Simulation summary

NaAlSSe (space group R3m) | r2SCAN (remark: doubtful) | hole mass (harmonic mean over directions) 0.512 m_e
WMo3Se6Te2 (space group Pm) | PBE+D3(BJ) (remark: doubtful) | hole mass (harmonic mean over directions) 1.077 m_e
MgCd2Te3 (space group Cm) | PBEsol (remark: doubtful: it relaxed to a cell whose proportions differ from the given one's by over 8%) | hole mass (harmonic mean over directions) 0.235 m_e
ZrPtS4 (space group Imma) | r2SCAN | hole mass (harmonic mean over directions) 0.795 m_e
SnGeSi4O12 (space group C2) | PBEsol (remark: doubtful) | hole mass (harmonic mean over directions) 3.836 m_e
Sc2TiSiO7 (space group Cm) | RPBE (remark: doubtful) | hole mass (harmonic mean over directions) 5.629 m_e
Mg3ZnCd2Te6 (space group Cm) | WC | hole mass (harmonic mean over directions) 0.255 m_e | highest zone-centre vibration of the computed cell 262.2 cm⁻¹ | energy of mixing from MgCdTe2 and MgZnTe2 in the R3m structure -1.780 meV/atom
ScHO2 (space group Cmc21), sheet, 1 layer | GLLB-SC | hole mass (harmonic mean over directions) 0.820 m_e